Computed values

Task: estimate the SevenNet-0 (machine-learned potential) result for TiGeO4(001) surface (I41/a) (film 7.7 angstroms in thickness) (remark: doubtful: the cells may differ in a second way, such as a distortion that only some of them made, so their differences needn't come from the stated change).
Answer: surface energy per unit area 0.28 J m⁻²

Q: What does r2SCAN+D3(BJ)-ATM give for an isolated sheet of Ti4N4Cl3Br (Fmm2) (1-layer slab)?
A: The calculated direct band gap is 0.895 eV.

Task: estimate the PET-OMat-S (machine-learned potential) result for a neutral Pd vacancy defect in PdTeSe (P3m1) (27-site supercell, all Δμ = 0 relative to the elemental phases).
Answer: energy of formation 1.48 eV

Task: estimate the GGA-PBEsol result for P substituting for S in PbS2 (I4/mcm) (1 in 16).
Answer: a-axis length 6.045 Å, c 7.489 Å, mean dopant–nearest-neighbour distance 2.106 Å and lattice volume change on a per-atom basis -0.241 %

Task: estimate the GGA-PBE result for AgCuIn4(100) surface (I422) (film 10.3 angstroms in thickness).
Answer: surface energy per unit area 0.55 J m⁻²

Task: estimate the GGA-PBE result for Ge substituting for Al in GaAlO3 (R32) (1 in 8).
Answer: substitution energy E_sub 5.70 eV

Task: estimate the PBE+D3(BJ) result for K3Cl2Br(001) surface (Immm) (film 6.9 angstroms in thickness).
Answer: electron affinity 0.78 eV

Task: estimate the r²SCAN result for an isolated sheet of Bi2Br5Cl.
Answer: mean distance to the closest neighbouring atom 2.826 Å, distance between the outermost atomic planes 3.362 Å, a-axis length 7.278 Å, b-axis length 12.42 Å, average distance between Br and its 2 nearest neighbours 2.882 Å and average distance between Cl and its 2 nearest neighbours 2.743 Å

Q: What does r2SCAN+rVV10 give for a neutral H vacancy in NiH (Fm-3m) (32-atom cell, H-rich) (remark: doubtful: it includes the strain energy of another functional's geometry)?
A: The energy of formation is 0.24 eV.

Task: estimate the GGA-PBEsol result for a neutral Al-on-In antisite (site 1 of 2) in In3Al2GaN6 (Cm) (36-site supercell, all Δμ = 0 relative to the elemental phases).
Answer: energy of formation -3.16 eV

Task: estimate the GGA-PBE result for Au3AgIn(11-20) surface (P3m1) (film 4.6 angstroms in thickness).
Answer: surface energy per unit area 0.62 J m⁻²

Task: estimate the SevenNet-0 (machine-learned potential) result for NiAs-type CrSb(11-20) surface (film 7.9 angstroms in thickness).
Answer: surface energy per unit area 0.90 J m⁻²

Task: estimate the GGA-PBEsol result for wurtzite InN(10-10) surface (film 12.2 angstroms in thickness).
Answer: surface energy per unit area 1.36 J m⁻²

Q: What does HSE06@PBE give for a (111)-oriented slab of Rb2S (approximately 9 Å thick, with Cs on the outermost Rb sites)?
A: The E_vac − E_VBM is 3.19 eV.

Q: What does vdW-DF-C09 give for Sb3GaSeS3Te2 (Cm) (remark: doubtful: the gap is so narrow that the bands may be inverted)?
A: The electron effective mass is 0.19 m₀.

Task: estimate the GGA-PBE result for a neutral Si vacancy defect (site 8 of 8) in GeSi2 (P3m1) (Ge-rich environment, 36 atoms per supercell) (remark: doubtful: it includes the strain energy of another functional's geometry).
Answer: energy of formation 2.99 eV

Task: estimate the GGA-PBEsol result for a neutral N self-interstitial in Hf2Ti3CN4 (R3m) (40-site supercell).
Answer: maximum host-atom displacement 0.473 Å

Q: What does r2SCAN+rVV10 give for a sheet of Hf2TeSe3 (P-3m1) (2 layers)?
A: The calculated direct band gap is 0.149 eV.

Q: What does GGA-PBE give for VSe(10-10) surface (P63/mmc) (film 6.3 angstroms in thickness)?
A: The electronic density of states near the Fermi level (within about 0.2 eV) is 0.966 states/eV per atom.

Q: What does r²SCAN give for As replacing Si (site 3 of 4) in Ge2Si (P3m1) (substituted fraction x = 1/12) (remark: doubtful: it includes the strain energy of another functional's geometry)?
A: The substitution energy E_sub is 0.69 eV.

Task: estimate the GGA-PBEsol result for bcc Nb.
Answer: electronic density of states near the Fermi level (within about 0.2 eV) 1.524 states/eV per atom and mean Fermi velocity ⟨v_F⟩ 5.576 10⁵ m/s

Q: What does GGA-PBE give for Ir2Al9 (P21/c)?
A: The min. internuclear distance is 2.471 Å.

Q: What does HSE06@PBE give for an isolated sheet of CdBiO2Cl (P21/m) (1-layer slab)?
A: The calculated direct band gap is 4.354 eV.

Q: What does SevenNet-0 (machine-learned potential) give for Ta2C(11-20) surface (R-3m) (film 7.7 angstroms in thickness)?
A: The surface energy per unit area is 3.06 J m⁻².

Q: What does GGA-PBEsol give for a neutral W vacancy defect in WRuSi (P31m) (27-site supercell, all Δμ = 0 relative to the elemental phases)?
A: The energy of formation is 1.65 eV.

Task: estimate the PBEsol0 result for In3GaPSb3 (Amm2) (remark: doubtful: the run may have ended in a false, metastable or unconverged electronic or spin state).
Answer: calculated E_gap 0.32 eV

Q: What does LDA give for C substituting for N (site 5 of 8) in Ge3Si3N8 (Cc) (1 in 16) (remark: doubtful: it includes the strain energy of another functional's geometry)?
A: The substitution energy E_sub is 3.81 eV.

Q: What does PBE+D3(BJ) give for Si2CGe(11-20) surface (P3m1) (film 5.2 angstroms in thickness)?
A: The electronic density of states near the Fermi level (within about 0.2 eV) is 0.198 states/eV per atom.

Q: What does GGA-PBE give for a (110)-oriented slab of InSb (approximately 12 Å thick, with P on the outermost Sb sites)?
A: The electron affinity is 4.48 eV.

Task: estimate the rev-vdW-DF2 result for HfTiSi2C4(11-20) surface (P3m1) (film 8.1 angstroms in thickness).
Answer: calculated direct band gap 1.018 eV

Q: What does r2SCAN+D3(BJ)-ATM give for a neutral S vacancy defect in MoSSe (Pnma) (24-site supercell, all Δμ = 0 relative to the elemental phases) (remark: doubtful: it includes the strain energy of another functional's geometry)?
A: The energy of formation is 3.51 eV.

Task: estimate the GGA-PBE result for NbWCN (P3m1).
Answer: a-axis length 2.963 Å and c 17.22 Å